First-principles data

Within hybrid DFT (HSE06), HfPtAu<sub>7</sub> (space group Imm2) is found to have a computed bandgap of 0.0 eV.